| crystal | space group | functional | volume [Å³ per atom] |
|---|---|---|---|
| Mn3As | Cmcm | r2SCAN+rVV10 | 14 |